Calculated properties

single N-for-O substitution in an amorphous oxide with cation composition In:Ga:Zn = 2:1:3, O site originally coordinated by two Zn at 1.94 and 1.97 Å and two In at 2.12 and 2.27 Å
functional: HSE06
remark: a learned potential made the glass; not checked against measurements, and a related check on crystals missed; a single hole may be bound too weakly; one site in one model
effective correlation energy U: -0.05 eV

interstitial H near the interface of HfO2 on In-terminated InP(001), 1.5 Å into the InP from interface 2, the lower cation-terminated (001) face of InP against HfO2, bonded to 1 P at charge +1, bonded to 1 P at charge -1
functional: HSE06
remark: one site in one model; a charge may be bound only by the small cell; this method missed its lab check
effective correlation energy U (charge 0): -0.27 eV

N dopant at the O site of amorphous In-Ga-O with cation ratio In:Ga = 1:2, at the position of a host O atom formerly bound to Ga (1.88 Å), Ga (1.91 Å) and Ga (1.95 Å)
functional: HSE06
remark: a learned potential made the glass; not checked against measurements, and a related check on crystals missed; a single hole may be bound too weakly; one site in one model
effective correlation energy U: 0.00 eV

self-trapped-hole peroxide state (q = +2) in a-In-Ga-Zn-O with In:Ga:Zn = 2:1:2, on atoms within a few Å of an O site at the top of the valence band, originally bonded to Zn at 1.91 Å, Zn at 1.95 Å, In at 2.04 Å, Zn at 2.22 Å
functional: DD-PBE0
remark: a learned potential made the glass; not checked against measurements, and a related check on crystals missed; a single hole may be bound too weakly; one site in one model
effective correlation energy U: -0.39 eV

self-trapped holes (a peroxide at charge +2) in amorphous In-Zn oxide (In:Zn = 1:2), on atoms within a few Å of an O site at the top of the valence band, originally bonded to Zn at 1.87 Å, Zn at 1.90 Å, Zn at 1.92 Å
functional: HSE06 (relaxed in HSE06)
remark: a learned potential made the glass; not checked against measurements, and a related check on crystals missed; one site in one model
effective correlation energy U: -0.67 eV

+2 charged peroxide defect (self-trapped holes) in amorphous InGaZnO₄, on atoms within a few Å of an O site at the VBM, initially bonded to Zn (1.87 Å), Zn (1.90 Å) and In (2.06 Å)
functional: r2SCAN
remark: a learned potential made the glass; not checked against measurements, and a related check on crystals missed; a single hole may be bound too weakly; one site in one model; a lower form of another sort isn't counted; the holes would rather be in the valence band
effective correlation energy U: -0.34 eV

O interstitial in amorphous In-Ga-O (In:Ga = 2:1), peroxide dumbbell when relaxed at charge 0, O–In bonds of 2.12/2.19 Å at one end and 2.22/2.25/2.35 Å at the other
functional: r2SCAN
remark: a learned potential made the glass; not checked against measurements, and a related check on crystals missed; a single hole may be bound too weakly; one site in one model
effective correlation energy U: -0.85 eV

a C vacancy near the interface of SiO2 on the polar faces of 4H-SiC, 1.3 Å into the 4H-SiC from interface 1, the Si face, (0001), of 4H-SiC against SiO2, at a site bonded to 4 Si
functional: r2SCAN
remark: one site in one model; includes a wider rearrangement of the stack; the same calculation in HSE06 missed its lab check
effective correlation energy U (charge -1): -0.02 eV

a Si vacancy near the interface of HfO2 on Si(001), 8.5 Å into the Si from interface 1, the upper (001) face of Si against HfO2, at a site bonded to 4 Si
functional: TASK
remark: one site in one model; the same calculation in HSE06 missed its lab check
effective correlation energy U (charge +1): 0.38 eV

V_O near the m-HfO₂(001)/a-SiO₂ interface, 1.9 Å from interface 2 in a-SiO₂, coordinated by 2 Si
functional: HISS
remark: one site in one model; a nearby site is lower; a lower state of another sort isn't counted; the same calculation in HSE06 missed its lab check
effective correlation energy U (charge +1): -3.08 eV

Ga dangling bond back-bonded to three N atoms near the SiO₂/GaN(11̄00) interface, 0.7 Å from interface 2 on the GaN side
functional: HSE06
remark: one site in one model; this method failed its lab check on Si and SiC
effective correlation energy U (charge 0): 0.88 eV

O interstitial in amorphous Ga-Zn-O (Ga:Zn = 1:5), peroxo species when q = 0, r(O–Zn) = 1.99, 2.02 Å and, for the partner atom, r(O′–Zn) = 2.05, 2.12 Å
functional: HISS
remark: a learned potential made the glass; not checked against measurements, and a related check on crystals missed; a single hole may be bound too weakly; one site in one model
effective correlation energy U: -0.14 eV

a Si dangling bond (backed by two Si and one O) near the interface of SiO2 on Si(001), 1.3 Å into the Si from interface 1
functional: TASK
remark: one site in one model; the same calculation in HSE06 failed its lab check
effective correlation energy U (charge 0): 1.12 eV

N vacancy close to the interface between SiO₂ and the underlying Si₃N₄, 5.0 Å from interface 2 in a-Si₃N₄, coordinated by 3 Si
functional: HSE06
remark: one site in one model; not converged with the cell's size; this method missed its lab check
effective correlation energy U (charge -1): 3.28 eV
effective correlation energy U (charge -2): 0.42 eV

an N vacancy near the interface of Si3N4 on Si(001), 2.4 Å into the amorphous Si3N4 from interface 1, at a site bonded to 3 Si
functional: HSE06
remark: one site in one model; includes a wider rearrangement of the stack; not converged with the cell's size; this method missed its lab check
effective correlation energy U (charge 0): -1.39 eV

interstitial O₂ molecule in a-InGaZnO of composition In:Ga:Zn = 5:1:6, at a site beside a void where it rests at charge 0 as a triplet O2 molecule, with O bonded to Zn at 2.33 Å, and O bonded to In at 2.56 Å
functional: HSE06
remark: a learned potential made the glass; not checked against measurements, and a related check on crystals missed; one site in one model; includes a lasting rearrangement of the glass
effective correlation energy U: 0.45 eV

V_O near the a-Al₂O₃/a-InGaZnO₄ interface, d = 0.2 Å from interface 1 into a-InGaZnO₄, first shell 1 Al / 1 Ga / 1 Zn
functional: HISS
remark: one site in one model; a lower structure may be missing; the same calculation in HSE06 missed its lab check
effective correlation energy U (charge +1): -1.25 eV

N vacancy close to the Si₃N₄/Al₀.₂₅Ga₀.₇₅N interface for the two polar orientations of Al₀.₂₅Ga₀.₇₅N, 3.4 Å into the amorphous Si3N4 from interface 1, the metal face, (0001), of Al0.25Ga0.75N against Si3N4, at a site bonded to 3 Si
functional: TASK
remark: one site in one model; includes a wider rearrangement of the stack; the same calculation in HSE06 missed its lab check
effective correlation energy U (charge 0): 0.03 eV

near-interface O vacancy in Al₂O₃/Al₀.₂₅Ga₀.₇₅N(0001), a-Al₂O₃/Al₀.₂₅Ga₀.₇₅N(0001) (Ga face) interface 1, site in the a-Al₂O₃ 1.1 Å from the interface, 2 Al + 1 Ga neighbours
functional: r2SCAN
remark: one site in one model; a lower structure may be missing; the same calculation in HSE06 missed its lab check
effective correlation energy U (charge +1): 0.08 eV

interstitial O in amorphous In-Zn oxide (In:Zn = 1:3), at a site where it rests at charge 0 as a peroxide ion, with O bonded to Zn at 2.00 Å, Zn at 2.08 Å, Zn at 2.22 Å, and O bonded to Zn at 2.04 Å, In at 2.13 Å, Zn at 2.13 Å
functional: HSE06 (relaxed in HSE06)
remark: a learned potential made the glass; not checked against measurements, and a related check on crystals missed; one site in one model; a lower form of another sort isn't counted
effective correlation energy U: -0.50 eV

V_O near the a-Al₂O₃/a-InGaZn₄O₇ interface, 2.1 Å from interface 2 in a-Al₂O₃, coordinated by 3 Al
functional: HISS
remark: one site in one model; a nearby site is lower; a lower state of another sort isn't counted; not converged with the cell's size; a lower structure may be missing; the same calculation in HSE06 missed its lab check
effective correlation energy U (charge +1): -1.26 eV

interstitial O near the interface of amorphous SiO2 on amorphous InGaZnO4, 2.9 Å into the amorphous InGaZnO4 from interface 2, bonded to 2 O + 1 Zn at charge +2, bonded to 1 In + 1 Si + 2 Zn at charge -2
functional: HISS
remark: one site in one model; its depth differs with its charge; the same calculation in HSE06 missed its lab check
effective correlation energy U (charge +1): 0.49 eV
effective correlation energy U (charge 0): 1.29 eV

self-trapped-hole peroxide state (q = +2) in a-In-Ga-Zn-O with In:Ga:Zn = 1:4:1, residing within a few Å of an O atom with states at the top of the valence band, original first shell: Ga at 1.80 Å, In at 2.07 Å, Zn at 2.09 Å
functional: HSE06 (relaxed in HSE06)
remark: a learned potential made the glass; not checked against measurements, and a related check on crystals missed; one site in one model; includes a lasting rearrangement of the glass
effective correlation energy U: -1.10 eV

O interstitial in amorphous In-Ga-O (In:Ga = 1:5), peroxo species when q = 0, r(O–Ga) = 1.93, 2.01 Å and, for the partner atom, r(O′–Ga) = 1.94, 2.18 Å
functional: HSE06 (relaxed in HSE06)
remark: a learned potential made the glass; not checked against measurements, and a related check on crystals missed; one site in one model
effective correlation energy U: -0.99 eV

near-interface V_O, amorphous HfO₂ on 1L MoS₂, 4.2 Å from interface 1 in a-HfO₂, coordinated by 3 Hf
functional: HSE06+D3(BJ)
remark: one site in one model; a lower structure may be missing; this method missed its lab check
effective correlation energy U (charge +1): -0.03 eV

dangling bond of Si3≡Si• type near the Si(001)/HfSiO₄ interface, depth 0.6 Å in the Si, lower (001) face against HfSiO₄, interface 2
functional: r2SCAN
remark: one site in one model; the same calculation in HSE06 failed its lab check
effective correlation energy U (charge 0): 0.78 eV

O interstitial in amorphous In-Ga-Zn-O (In:Ga:Zn = 1:2:1), at a site where it rests at charge 0 as a peroxide ion, with O bonded to Zn at 2.00 Å, Zn at 2.03 Å, Zn at 2.14 Å, and O bonded to Ga at 2.03 Å
functional: DD-PBE0
remark: a learned potential made the glass; not checked against measurements, and a related check on crystals missed; a single hole may be bound too weakly; one site in one model
effective correlation energy U: -1.38 eV

single N-for-O substitution in an amorphous oxide with cation composition In:Ga:Zn = 5:1:3, O site originally coordinated by two Zn at 1.91 and 1.98 Å and two In at 2.16 and 2.23 Å
functional: HSE06 (relaxed in HSE06)
remark: a learned potential made the glass; not checked against measurements, and a related check on crystals missed; one site in one model
effective correlation energy U: -0.64 eV

Ga vacancy near the interface of Al2O3 on GaN(0001), GaN side of interface 1, the Ga-face (0001) of GaN facing Al₂O₃, 6.1 Å in, 4 N neighbours
functional: HSE06
remark: one site in one model; the defect moves or rebonds away from this site; this method missed its lab check
effective correlation energy U (charge +3): 0.84 eV

N dopant at the O site of amorphous Ga-Zn-O with cation ratio Ga:Zn = 5:1, at the oxygen site bound to gallium at 1.84 and 1.86 Å and to zinc at 2.03 Å before defect formation
functional: HSE06 (relaxed in HSE06)
remark: a learned potential made the glass; not checked against measurements, and a related check on crystals missed; one site in one model
effective correlation energy U: 0.11 eV

O interstitial in amorphous In-Ga-Zn-O (In:Ga:Zn = 10:1:1), peroxide dumbbell when relaxed at charge 0, O–In bonds of 2.13/2.20 Å at one end and 2.14/2.29/2.47 Å at the other
functional: HSE06 (relaxed in HSE06)
remark: a learned potential made the glass; not checked against measurements, and a related check on crystals missed; one site in one model
effective correlation energy U: -0.12 eV

Si dangling bond (backed by three O) near the interface of nitrided SiO2 on Si0.75Ge0.25(110) strained to Si, 6.1 Å deep in a-SiO₂, measured from interface 1
functional: HSE06
remark: one site in one model; this method missed its lab check
effective correlation energy U (charge 0): 1.74 eV